Computed values

- low-temperature lithium arsenate, +1.5% (001) biaxial strain: DFT (PBE) energy relative to the unstrained cell 1.758 meV/atom, mean in-plane stress, positive in tension 1.990 GPa
- MoSTe (P3m1), +2% biaxial (0001) strain at constant perpendicular cell length: rVV10 energy relative to the unstrained cell 10.33 meV/atom, mean in-plane stress, positive in tension 3.576 GPa
- Mg5Zn2O7 (I4/mmm), -1.2% uniaxial strain along [001]: rigid-ion Morse (force field) energy relative to the unstrained cell 1.092 meV/atom, uniaxial stress, positive in tension -3.171 GPa
- ordered Sr0.5Ba0.5HfO3 (P4/mmm), under biaxial strain of +0.8% in the (110) plane: DFT (PBE) energy relative to the unstrained cell 1.672 meV/atom, mean in-plane stress, positive in tension 2.494 GPa
- anatase titanium dioxide (I4$_{1}$/amd), [110], [001] shear strain component = +1.5%: DFT (PBEsol) energy relative to the unstrained cell 0.366 meV/atom, shear stress 0.680 GPa
- GaAlSb$_{2}$ (P$\bar{4}$m2), [110] axis strained uniaxially by +2%: PET-OMat-S (machine-learned potential) energy relative to the unstrained cell 2.201 meV/atom, uniaxial stress, positive in tension 1.126 GPa
- RuIrCo (Imm2), [001] axis strained uniaxially by -0.8%: PET-OMat-S (machine-learned potential) energy relative to the unstrained cell 1.074 meV/atom, uniaxial stress, positive in tension -3.485 GPa
- VFe$_{2}$Al (Fm$\bar{3}$m), [001] axis strained uniaxially by -3%: PET-OMat-S (machine-learned potential) energy relative to the unstrained cell 11.90 meV/atom, uniaxial stress, positive in tension -11.21 GPa
- iron palladium (P6$_{3}$/mmc), -2% (0001) biaxial strain: SevenNet-l3i5 (machine-learned potential) energy relative to the unstrained cell 9.464 meV/atom, mean in-plane stress, positive in tension -5.933 GPa
- 2H-tungsten diselenide, -1.5% (0001) biaxial strain: MACE-MPA-0+D3(BJ) (machine-learned potential) energy relative to the unstrained cell 6.550 meV/atom, mean in-plane stress, positive in tension -3.502 GPa
- monoclinic GaAlO$_{3}$, +1.2% (010) biaxial strain: DFT (PBE) energy relative to the unstrained cell 3.253 meV/atom, mean in-plane stress, positive in tension 4.108 GPa
- FePtNi$_{2}$ (Pmm2), -1.5% (001) biaxial strain: SevenNet-0 (machine-learned potential) energy relative to the unstrained cell 2.966 meV/atom, mean in-plane stress, positive in tension -2.711 GPa
- beta-Sn3N4 (P63/m), +1% biaxial strain in the (11-20) plane: PET-OMat-S+D3(BJ) (machine-learned potential) energy relative to the unstrained cell 1.637 meV/atom, mean in-plane stress, positive in tension 1.544 GPa
- AgInFe$_{2}$Te$_{4}$ (I$\bar{4}$2m), +1.5% biaxial (001) strain at constant perpendicular cell length: MACE-MPA-0 (machine-learned potential) energy relative to the unstrained cell 3.949 meV/atom, mean in-plane stress, positive in tension 1.314 GPa
- In8P6AsSb (Cm), +2.25% shear strain between [001] and [010]: DFT (PBE) energy relative to the unstrained cell 1.345 meV/atom, shear stress 0.685 GPa
- NiAs-type SnCu (P63/mmc), +2.25% uniaxial strain along [0001]: DFT (PBE) (remark: doubtful) energy relative to the unstrained cell 3.801 meV/atom